Computed values

With PBEsol, we obtain for In$_{5}$GaAs$_{2}$P$_{4}$ (space group P1) a Vickers hardness (empirical estimate) of 4.930 GPa, a longitudinal speed of sound in a polycrystal of 4.652 km/s, a transverse speed of sound in a polycrystal of 2.550 km/s and an elastic Debye temperature of 288.4 K. Calculations on SnSi$_{7}$Ge$_{8}$ (space group F-43m) with MACE-MPA-0 (machine-learned potential) yield a Vickers hardness (empirical estimate) of 5.590 GPa, a longitudinal speed of sound in a polycrystal of 5.372 km/s, a transverse speed of sound in a polycrystal of 2.991 km/s and an elastic Debye temperature of 351.3 K.